AgHfZn, (100) slab, thickness ≈ 8 Å, indices referred to the ordered cell
functional: vdW-DF
work function φ: 3.4 eV

TiRuSi (space group Pnma)
functional: DFT-r2SCAN
lattice constant a: 6.123 angstrom
unit cell dimension b: 3.975 angstrom
lattice parameter c: 7.111 angstrom

CaLaSe2 (space group P4/mmm)
functional: DFT-PBEsol
C33: 155.2 GPa
C44: 22.34 GPa
isotropic Poisson ratio (VRH): 0.268

Ag3Cu7 (space group Pmmm)
functional: PET-OMAD-S (machine-learned potential)
min. optical phonon freq. at Γ (imag. as negative): 55.81 cm⁻¹

Sc4Pt2AgCu (space group R-3m), neutral Cu-on-Ag antisite, 32-atom cell
functional: r2SCAN+SOC
average DOS within approximately ±0.4 eV of the Fermi level: 0.603 states/eV per atom

Cd3HgZn2Se6 (space group Cm), neutral Se vacancy (next to 2 Cd and 2 Zn), 36-atom cell
functional: DFT-HSE06
mean outward relaxation of the nearest neighbours around the defect: -0.039 angstrom
greatest distance moved by any host atom: 0.743 angstrom

Ag2AsCuO4 (space group P1), K at the Ag position (8-fold site), 1 out of 10
functional: DFT-r2SCAN
remark: doubtful: the result may have an error that comes from the set-up or the analysis
mean dopant–neighbour distance over the 8 closest atoms: 2.864 angstrom

MoTa8 (space group I4/mmm), neutral interstitial N, 27-atom host supercell
functional: DFT-PBEsol
remark: doubtful
average DOS within approximately ±0.4 eV of the Fermi level: 1.004 states/eV per atom

Hf2Ni12P7 (space group P-6)
functional: DFT-r2SCAN
lattice constant a: 8.929 angstrom
lattice parameter c: 3.550 angstrom

Ca3In2Mg3(10-10) slab (space group P-62m), film thickness 6.9 Å
functional: DFT-r2SCAN
work function φ: 3.0 eV

BSeTa (space group R-3m)
functional: HSE06+D3(BJ)
remark: doubtful: it includes the strain energy of another functional's geometry
formation energy from the elements: -0.9 eV/atom

Tl2InWO3F3 (space group R3)
functional: DFT-r2SCAN
remark: doubtful
hole eff. mass (directional harmonic avg.): 2.009 m_0

V2FeS4 (space group Pm)
functional: PET-OMat-S (machine-learned potential)
cell volume per atom: 16 A^3/atom

NbSiY(100) slab (space group P4/nmm), film thickness 9.9 Å
functional: DFT-r2SCAN
E_surf: 1.9 J/m2

AlAu2GaZr2 (space group P-4m2)
functional: N12
Voigt–Reuss–Hill shear modulus: 49.78 GPa
Hill Young's modulus EH: 131.8 GPa
ZrAuGa–ZrAuAl mixing energy (F-43m endmembers as reference): 0.168 meV/atom
isotropic Poisson ratio (VRH): 0.323
polycrystalline longitudinal elastic wave velocity vl: 4.545 km/s
polycrystalline shear wave velocity: 2.323 km/s

In2MnNiO6(010) slab (space group P2_1/c), film thickness 5.3 Å
functional: DFT-PBEsol
remark: doubtful: two programs disagree under PBEsol
magnetic moment per atom: 0.5 μB per atom